Computed values

alpha-quartz silica (space group P3$_{2}$21, #154), complex of a Ge-on-Si substitution and a N-on-O substitution, charge +1, spin 1, about C1 symmetry, nucleus: O with 1 Si at 1.63 Å and 1 Ge at 1.71 Å, 2.7 Å from the atom with the most spin by HSE → net p spin on the atom (in its PAW sphere) 0.028 electrons
wurtzite gallium nitride (space group P6$_{3}$mc, #186), complex of a Ge-on-Ga substitution and a Ga vacancy defect, charge 0, spin 1, about C1 symmetry, nucleus: N with 3 Ga at 1.92 to 1.93 Å, with the most spin by HSE → net p spin on the atom (in its PAW sphere) 0.540 electrons
monoclinic HfO2 (space group P21/c), interstitial Mo, charge +1, spin 1/2, about C1 symmetry, nucleus: O with 4 Hf at 2.14 to 2.36 Å, 2.82 Å from the atom with the most spin by HSE → net p spin on the atom (in its PAW sphere) 0.027 electrons
α-alumina, P-on-Al substitution, charge -3, spin 1/2, about C1 symmetry, nucleus: O with 4 Al at 1.83 to 2.00 Å, 2.82 Å from the atom with the most spin by HSE (remark: this charge is never the stable one) → net p spin on the atom (in its PAW sphere) 0.027 electrons
monoclinic zirconia (space group P2$_{1}$/c, #14), La-on-Zr substitution, charge +2, spin 3/2, about C1 symmetry, nucleus: O with 2 Zr at 2.06 to 2.24 Å, 1 O at 2.31 Å and 1 La at 2.37 Å, 6.0 Å from the atom with the most spin, mean of 2 alike by HSE (remark: a lower, rearranged state exists) → net p spin on the atom (in its PAW sphere) 0.434 electrons
β-silicon nitride, complex of an Al-on-Si substitution and a N vacancy defect, charge +1, spin 1/2, on the N site with 3 Si at a mean 1.73 Å, about Cs symmetry, nucleus: N with 2 Si at 1.72 Å and 1 Al at 1.77 Å, 3.21 Å from the atom with the most spin by HSE (remark: this charge is never the stable one) → net p spin on the atom (in its PAW sphere) 0.011 electrons
sinoite (disilicon dinitride oxide), complex of an Al-on-Si substitution and an O vacancy defect, charge 0, spin 1/2, about C1 symmetry, nucleus: N with 3 Si at 1.71 to 1.74 Å, 1.71 Å from the atom with the most spin, the 2nd highest in isotropic coupling's size of 3 such by HSE (remark: this charge is never the stable one) → net p spin on the atom (in its PAW sphere) 0.049 electrons